Relaxed structures from a DFT study of interstitial Mn at the 90° Shockley partial in Si (Fd-3m)

They can include metastable forms and reference structures, such as a clean host or a free molecule. Learned potentials proposed many of the starting structures, and made any amorphous part.

The defect in the dipole's cell (MnSi576, net moment 5 μB), relaxed in r2SCAN:
577
Lattice="18.8433 -18.9121 -0.0004 21.0148 18.9121 -0.0003 0 0 15.3992" pbc="T T T"
Si 16.449 -13.001 0.036
Si 23.088 -12.982 0.041
Si 18.665 -12.207 0.034
Si 25.26 -12.141 0.039
Si 11.926 -9.859 0.028
Si 7.473 -6.652 0.044
Si 9.705 -5.789 0.041
Si 30.679 3.432 0.014
Si 30.698 5.831 0.02
Si 32.938 6.651 0.035
Si 26.249 9.061 0
Si 28.487 9.863 0.027
Si 15.18 12.158 0.036
Si 21.761 12.202 0.022
Si 17.363 12.967 0.011
Si 23.974 12.997 0.036
Si 17.283 15.308 0.032
Si 21.012 -16.149 0.083
Si 16.547 -15.36 0.072
Si 9.697 -3.373 0.062
Si 31.903 -2.893 0.101
Si 5.076 -2.747 0.093
Si 38.048 -0.407 0.1
Si 35.833 0.386 0.076
Si 35.355 2.718 0.076
Si 8.643 2.9 0.126
Si 4.344 3.575 0.091
Si 23.882 15.356 0.07
Si 19.45 16.142 0.06
Si 4.752 -0.391 0.239
Si 2.502 0.406 0.156
Si 9.09 0.621 0.524
Si 32.428 -0.657 0.55
Si 11.357 0.629 1.423
Si 15.738 -0.399 1.697
Si 24.667 0.403 1.74
Si 19.893 -3.551 1.839
Si 13.147 -3.477 1.823
Si 15.446 -2.745 1.823
Si 22.13 -2.741 1.838
Si 34.529 -0.563 1.752
Si 22.403 -0.39 1.777
Si 28.882 -0.445 1.757
Si 17.997 0.391 1.766
Si 18.276 2.741 1.825
Si 24.953 2.75 1.844
Si 11.771 2.912 1.785
Si 20.511 3.547 1.841
Si 13.985 3.597 1.808
Si 14.048 5.937 1.849
Si 15.268 -9.881 1.923
Si 21.95 -9.84 1.92
Si 28.517 -9.793 1.874
Si 17.505 -9.082 1.915
Si 24.147 -9.024 1.915
Si 30.733 -6.778 1.874
Si 17.547 -6.712 1.878
Si 24.175 -6.677 1.883
Si 13.082 -5.859 1.876
Si 19.782 -5.913 1.875
Si 26.383 -5.892 1.87
Si 26.466 -3.546 1.852
Si 28.683 -2.801 1.874
Si 27.247 3.494 1.855
Si 20.623 5.905 1.874
Si 27.321 5.872 1.893
Si 16.255 6.699 1.872
Si 22.855 6.699 1.886
Si 9.682 6.803 1.864
Si 16.282 9.042 1.911
Si 22.895 9.061 1.917
Si 11.898 9.817 1.872
Si 18.479 9.846 1.914
Si 25.125 9.849 1.929
Si 18.45 12.199 1.947
Si 17.701 -16.154 1.992
Si 19.895 -15.351 2.001
Si 19.786 -12.995 1.962
Si 15.271 -12.269 1.953
Si 21.984 -12.195 1.96
Si 10.808 -9.03 1.951
Si 10.825 -6.624 1.954
Si 32.924 -6.018 1.98
Si 6.319 -5.885 1.974
Si 32.894 -3.699 2.042
Si 6.25 -3.513 2.008
Si 35.043 -2.844 1.966
Si 8.47 -2.649 2.022
Si 39.063 0.404 2.036
Si 31.708 2.638 2.023
Si 5.437 2.769 2.028
Si 34.075 3.374 1.989
Si 7.564 3.664 2.038
Si 34.043 5.805 1.966
Si 7.505 5.996 1.969
Si 29.579 6.639 1.952
Si 29.6 9.04 1.952
Si 25.108 12.219 1.958
Si 20.65 12.986 1.952
Si 20.557 15.338 1.981
Si 22.747 16.146 2.001
Si 1.445 -0.404 2.076
Si 31.074 0.324 2.173
Si 5.809 0.422 2.194
Si 8.089 -0.311 2.383
Si 12.372 -0.306 3.418
Mn 33.399 0.766 3.547
Si 14.664 0.404 3.596
Si 12.026 -2.648 3.739
Si 19.073 -0.405 3.697
Si 25.598 -0.394 3.72
Si 21.326 0.404 3.71
Si 27.814 0.367 3.661
Si 14.99 2.748 3.725
Si 10.77 3.762 3.736
Si 18.625 -9.859 3.843
Si 25.223 -9.822 3.844
Si 14.159 -9.062 3.842
Si 20.841 -9.06 3.839
Si 27.419 -9.045 3.802
Si 14.193 -6.678 3.804
Si 20.874 -6.702 3.804
Si 27.421 -6.725 3.794
Si 29.64 -6.048 3.793
Si 16.447 -5.911 3.797
Si 23.087 -5.895 3.802
Si 29.65 -3.742 3.788
Si 16.548 -3.546 3.754
Si 23.184 -3.541 3.771
Si 18.809 -2.757 3.76
Si 25.4 -2.747 3.767
Si 28.302 2.696 3.82
Si 21.594 2.756 3.764
Si 17.213 3.535 3.753
Si 23.852 3.548 3.775
Si 17.319 5.891 3.792
Si 23.96 5.911 3.807
Si 10.776 6.067 3.777
Si 12.994 6.746 3.778
Si 19.533 6.694 3.803
Si 26.212 6.683 3.823
Si 12.998 9.068 3.799
Si 19.57 9.052 3.836
Si 15.201 9.824 3.845
Si 21.785 9.846 3.846
Si 21.007 -16.155 3.935
Si 16.538 -15.382 3.903
Si 16.432 -13.018 3.879
Si 23.08 -12.992 3.891
Si 18.652 -12.222 3.877
Si 25.252 -12.156 3.888
Si 11.921 -9.864 3.871
Si 7.475 -6.655 3.894
Si 9.706 -5.79 3.891
Si 9.699 -3.374 3.911
Si 5.074 -2.748 3.945
Si 37.975 -0.443 3.926
Si 35.315 2.726 3.944
Si 4.339 3.568 3.942
Si 30.675 5.827 3.909
Si 32.925 6.643 3.889
Si 26.249 9.061 3.851
Si 28.488 9.86 3.88
Si 15.178 12.154 3.897
Si 21.759 12.205 3.878
Si 17.349 12.991 3.878
Si 23.973 12.996 3.888
Si 17.265 15.344 3.921
Si 23.88 15.355 3.923
Si 19.449 16.123 3.914
Si 31.782 -2.882 3.962
Si 35.704 0.34 3.993
Si 2.491 0.401 4.016
Si 8.645 2.9 3.975
Si 30.629 3.43 3.952
Si 4.747 -0.393 4.096
Si 31.173 -0.635 4.376
Si 9.095 0.622 4.373
Si 11.361 0.63 5.272
Si 28.958 -0.629 5.418
Si 15.739 -0.399 5.547
Si 18 0.389 5.618
Si 11.771 2.912 5.635
Si 28.518 -9.792 5.725
Si 30.736 -6.78 5.728
Si 17.553 -6.7 5.727
Si 24.15 -6.704 5.732
Si 13.084 -5.861 5.725
Si 19.785 -5.908 5.726
Si 26.354 -5.938 5.717
Si 26.403 -3.605 5.695
Si 13.148 -3.478 5.672
Si 19.889 -3.549 5.693
Si 28.611 -2.921 5.687
Si 15.447 -2.746 5.673
Si 22.121 -2.742 5.695
Si 22.348 -0.389 5.661
Si 24.578 0.419 5.651
Si 18.277 2.738 5.675
Si 24.926 2.76 5.714
Si 20.511 3.545 5.693
Si 27.214 3.518 5.742
Si 13.985 3.598 5.657
Si 14.047 5.937 5.698
Si 20.624 5.904 5.724
Si 16.255 6.697 5.723
Si 22.856 6.698 5.737
Si 9.684 6.804 5.715
Si 11.902 9.816 5.726
Si 17.678 -16.159 5.839
Si 19.878 -15.359 5.846
Si 13.079 -13.012 5.822
Si 19.773 -13.004 5.809
Si 15.309 -12.219 5.801
Si 21.972 -12.207 5.807
Si 21.936 -9.853 5.769
Si 15.288 -9.848 5.77
Si 17.519 -9.063 5.764
Si 10.809 -9.033 5.801
Si 24.132 -9.046 5.764
Si 10.827 -6.627 5.803
Si 32.915 -5.97 5.813
Si 6.321 -5.886 5.824
Si 34.988 -2.754 5.84
Si 31.937 2.682 5.849
Si 27.309 5.888 5.76
Si 7.506 5.996 5.818
Si 29.569 6.647 5.827
Si 16.281 9.039 5.763
Si 29.598 9.045 5.812
Si 22.896 9.06 5.767
Si 18.477 9.846 5.764
Si 25.126 9.849 5.781
Si 18.445 12.2 5.798
Si 25.11 12.218 5.808
Si 20.643 12.993 5.807
Si 20.549 15.348 5.847
Si 32.854 -3.633 5.884
Si 6.253 -3.514 5.857
Si 8.472 -2.649 5.871
Si 1.395 -0.407 5.916
Si 38.985 0.393 5.884
Si 5.44 2.77 5.876
Si 34.159 3.534 5.851
Si 7.566 3.665 5.887
Si 22.741 16.149 5.852
Si 34.612 -0.404 5.957
Si 5.82 0.424 6.039
Si 32.322 0.351 6.148
Si 8.095 -0.311 6.231
Si 12.374 -0.305 7.269
Si 27.994 0.315 7.39
Si 14.666 0.404 7.448
Si 25.709 -0.397 7.514
Si 27.421 -6.728 7.644
Si 29.641 -6.048 7.645
Si 16.449 -5.908 7.648
Si 29.644 -3.744 7.626
Si 16.546 -3.545 7.607
Si 23.19 -3.535 7.624
Si 18.806 -2.757 7.615
Si 25.409 -2.744 7.613
Si 12.027 -2.649 7.588
Si 19.056 -0.405 7.563
Si 21.298 0.408 7.588
Si 14.989 2.749 7.576
Si 28.367 2.66 7.629
Si 21.585 2.758 7.624
Si 17.212 3.532 7.603
Si 23.841 3.556 7.641
Si 10.77 3.762 7.586
Si 17.319 5.887 7.641
Si 10.776 6.067 7.628
Si 12.994 6.744 7.629
Si 16.449 -12.996 7.731
Si 23.078 -12.993 7.738
Si 18.664 -12.208 7.73
Si 25.251 -12.157 7.737
Si 11.922 -9.852 7.727
Si 18.632 -9.848 7.694
Si 25.221 -9.824 7.694
Si 14.164 -9.056 7.693
Si 20.847 -9.054 7.69
Si 27.419 -9.048 7.653
Si 7.475 -6.651 7.747
Si 14.195 -6.674 7.656
Si 20.878 -6.696 7.656
Si 23.091 -5.892 7.654
Si 9.707 -5.79 7.74
Si 30.703 5.793 7.746
Si 23.955 5.916 7.666
Si 19.533 6.692 7.652
Si 26.206 6.693 7.685
Si 32.935 6.663 7.744
Si 19.571 9.05 7.683
Si 12.999 9.065 7.652
Si 26.247 9.068 7.708
Si 15.196 9.838 7.686
Si 21.785 9.845 7.695
Si 28.488 9.865 7.736
Si 15.166 12.174 7.73
Si 21.761 12.204 7.724
Si 17.342 13.002 7.721
Si 23.973 12.998 7.735
Si 21.004 -16.154 7.778
Si 16.546 -15.356 7.76
Si 9.7 -3.374 7.76
Si 31.77 -2.865 7.822
Si 5.077 -2.746 7.79
Si 37.93 -0.4 7.825
Si 2.49 0.403 7.84
Si 35.343 2.761 7.778
Si 8.645 2.9 7.825
Si 30.704 3.372 7.768
Si 4.337 3.567 7.788
Si 17.245 15.357 7.76
Si 23.884 15.357 7.769
Si 19.424 16.157 7.768
Si 4.746 -0.391 7.929
Si 35.662 0.405 7.873
Si 31.285 -0.586 8.2
Si 9.096 0.622 8.222
Si 11.36 0.63 9.122
Si 29.055 -0.605 9.224
Si 15.733 -0.399 9.403
Si 26.431 -3.586 9.54
Si 13.148 -3.477 9.524
Si 19.896 -3.545 9.545
Si 28.643 -2.891 9.528
Si 15.446 -2.745 9.526
Si 22.131 -2.738 9.546
Si 22.401 -0.388 9.496
Si 17.991 0.391 9.48
Si 24.661 0.405 9.464
Si 18.271 2.739 9.53
Si 11.771 2.913 9.486
Si 20.504 3.547 9.548
Si 13.984 3.6 9.509
Si 15.291 -9.843 9.622
Si 21.945 -9.844 9.62
Si 28.518 -9.793 9.576
Si 17.523 -9.058 9.615
Si 24.14 -9.037 9.615
Si 30.738 -6.781 9.578
Si 17.557 -6.695 9.579
Si 24.163 -6.694 9.582
Si 13.084 -5.859 9.576
Si 19.79 -5.904 9.578
Si 26.368 -5.923 9.566
Si 24.958 2.751 9.551
Si 27.259 3.488 9.56
Si 14.046 5.94 9.552
Si 20.621 5.905 9.575
Si 27.328 5.868 9.596
Si 16.255 6.699 9.567
Si 22.85 6.702 9.591
Si 9.682 6.803 9.565
Si 16.281 9.042 9.601
Si 22.894 9.063 9.618
Si 11.902 9.815 9.577
Si 18.477 9.848 9.607
Si 25.123 9.856 9.632
Si 18.449 12.201 9.635
Si 20.647 12.996 9.649
Si 17.698 -16.143 9.689
Si 19.893 -15.348 9.697
Si 13.085 -13.016 9.668
Si 19.786 -12.993 9.659
Si 15.314 -12.214 9.653
Si 21.983 -12.198 9.658
Si 10.81 -9.026 9.654
Si 10.826 -6.622 9.655
Si 32.918 -5.976 9.663
Si 6.319 -5.879 9.673
Si 32.861 -3.642 9.725
Si 6.252 -3.509 9.705
Si 34.996 -2.762 9.697
Si 8.472 -2.648 9.72
Si 39.058 0.412 9.715
Si 31.953 2.65 9.721
Si 5.436 2.77 9.725
Si 34.17 3.525 9.696
Si 7.563 3.664 9.736
Si 7.504 5.996 9.669
Si 29.589 6.627 9.662
Si 29.605 9.034 9.657
Si 25.108 12.224 9.658
Si 20.553 15.351 9.679
Si 22.746 16.15 9.695
Si 1.44 -0.4 9.756
Si 34.617 -0.416 9.818
Si 5.813 0.424 9.882
Si 8.091 -0.309 10.077
Si 32.334 0.31 10.066
Si 12.368 -0.306 11.12
Si 28.055 0.32 11.219
Si 14.658 0.404 11.3
Si 12.025 -2.649 11.44
Si 19.079 -0.404 11.409
Si 25.761 -0.392 11.359
Si 21.336 0.404 11.427
Si 14.987 2.748 11.426
Si 10.769 3.763 11.436
Si 18.64 -9.84 11.545
Si 25.226 -9.818 11.545
Si 14.167 -9.052 11.544
Si 20.855 -9.047 11.541
Si 27.423 -9.04 11.504
Si 14.197 -6.671 11.507
Si 20.887 -6.689 11.507
Si 27.43 -6.72 11.494
Si 29.65 -6.037 11.496
Si 16.451 -5.905 11.499
Si 23.103 -5.883 11.504
Si 29.662 -3.731 11.472
Si 16.55 -3.542 11.458
Si 23.208 -3.527 11.473
Si 18.812 -2.755 11.466
Si 25.431 -2.735 11.46
Si 28.392 2.665 11.474
Si 21.596 2.757 11.467
Si 17.208 3.537 11.455
Si 23.854 3.547 11.475
Si 17.316 5.893 11.491
Si 23.96 5.91 11.508
Si 10.775 6.069 11.479
Si 19.531 6.694 11.501
Si 26.212 6.684 11.518
Si 12.992 6.752 11.483
Si 19.571 9.05 11.528
Si 12.996 9.075 11.508
Si 26.249 9.063 11.55
Si 15.202 9.826 11.531
Si 21.784 9.848 11.544
Si 21.007 -16.15 11.632
Si 16.565 -15.344 11.612
Si 16.461 -12.986 11.582
Si 23.082 -12.988 11.591
Si 18.674 -12.199 11.58
Si 25.254 -12.152 11.589
Si 11.927 -9.851 11.577
Si 7.474 -6.65 11.591
Si 9.706 -5.788 11.591
Si 9.698 -3.372 11.611
Si 5.077 -2.745 11.641
Si 38.024 -0.396 11.641
Si 35.801 0.419 11.626
Si 35.372 2.762 11.615
Si 30.733 3.377 11.619
Si 4.339 3.571 11.641
Si 30.715 5.796 11.597
Si 32.947 6.663 11.592
Si 28.487 9.867 11.574
Si 15.184 12.155 11.567
Si 21.76 12.207 11.571
Si 17.357 12.987 11.565
Si 23.973 13 11.585
Si 17.275 15.337 11.595
Si 23.883 15.359 11.617
Si 19.447 16.152 11.606
Si 31.801 -2.888 11.679
Si 2.505 0.407 11.693
Si 8.643 2.902 11.675
Si 4.755 -0.389 11.783
Si 31.388 -0.611 12.115
Si 9.089 0.623 12.072
Si 11.355 0.63 12.973
Si 29.128 -0.588 13.067
Si 15.736 -0.399 13.248
Si 22.427 -0.386 13.346
Si 17.996 0.392 13.319
Si 24.699 0.403 13.313
Si 11.769 2.912 13.335
Si 28.522 -9.783 13.428
Si 17.561 -6.693 13.429
Si 24.174 -6.684 13.434
Si 30.741 -6.75 13.441
Si 13.083 -5.859 13.427
Si 19.794 -5.901 13.427
Si 26.382 -5.908 13.417
Si 26.454 -3.57 13.391
Si 13.147 -3.478 13.374
Si 19.904 -3.542 13.394
Si 28.67 -2.863 13.375
Si 15.446 -2.745 13.375
Si 22.143 -2.734 13.395
Si 18.275 2.741 13.375
Si 24.959 2.753 13.393
Si 20.51 3.548 13.392
Si 27.25 3.498 13.39
Si 13.982 3.598 13.358
Si 14.046 5.937 13.399
Si 20.622 5.906 13.423
Si 27.323 5.875 13.438
Si 16.253 6.7 13.42
Si 22.855 6.699 13.434
Si 9.685 6.81 13.417
Si 11.9 9.838 13.435
Si 17.695 -16.147 13.546
Si 13.1 -13.014 13.517
Si 19.785 -12.992 13.513
Si 15.324 -12.208 13.504
Si 21.983 -12.195 13.511
Si 15.296 -9.839 13.473
Si 21.949 -9.84 13.472
Si 17.527 -9.055 13.466
Si 10.811 -9.03 13.503
Si 24.146 -9.028 13.466
Si 10.826 -6.624 13.505
Si 32.944 -6.006 13.502
Si 6.319 -5.883 13.522
Si 35.04 -2.772 13.521
Si 34.817 -0.401 13.547
Si 34.2 3.529 13.543
Si 7.507 6.001 13.52
Si 29.578 6.65 13.492
Si 16.281 9.043 13.456
Si 29.6 9.047 13.498
Si 22.895 9.061 13.464
Si 18.481 9.838 13.457
Si 25.125 9.85 13.478
Si 18.456 12.186 13.482
Si 25.108 12.22 13.506
Si 20.65 12.993 13.5
Si 20.558 15.348 13.528
Si 22.75 16.15 13.547
Si 19.892 -15.348 13.552
Si 32.918 -3.686 13.556
Si 6.25 -3.512 13.556
Si 8.47 -2.648 13.57
Si 1.453 -0.399 13.61
Si 39.076 0.411 13.571
Si 31.989 2.666 13.573
Si 5.439 2.773 13.576
Si 7.566 3.668 13.587
Si 5.814 0.425 13.738
Si 32.602 0.36 13.832
Si 8.09 -0.31 13.93
Si 12.369 -0.305 14.968
Si 28.133 0.339 15.087
Si 14.661 0.404 15.146
Si 19.073 -0.404 15.249
Si 25.808 -0.393 15.213
Si 27.457 -6.681 15.348
Si 16.448 -5.909 15.348
Si 29.702 -3.607 15.347
Si 16.548 -3.545 15.306
Si 23.215 -3.525 15.322
Si 18.809 -2.756 15.31
Si 25.445 -2.732 15.312
Si 12.024 -2.648 15.289
Si 21.326 0.406 15.26
Si 14.989 2.749 15.274
Si 28.371 2.692 15.308
Si 21.596 2.757 15.313
Si 17.211 3.536 15.302
Si 23.856 3.548 15.322
Si 10.769 3.761 15.286
Si 17.318 5.893 15.341
Si 10.776 6.066 15.328
Si 12.993 6.744 15.328
Si 18.635 -9.847 15.396
Si 25.238 -9.802 15.395
Si 14.163 -9.059 15.394
Si 20.851 -9.049 15.391
Si 27.437 -9.013 15.355
Si 14.195 -6.676 15.357
Si 20.887 -6.69 15.356
Si 23.103 -5.881 15.353
Si 29.672 -5.947 15.357
Si 23.96 5.911 15.356
Si 19.533 6.694 15.352
Si 26.212 6.682 15.368
Si 12.999 9.065 15.35
Si 19.571 9.052 15.384
Si 15.201 9.827 15.388
Si 21.786 9.844 15.393
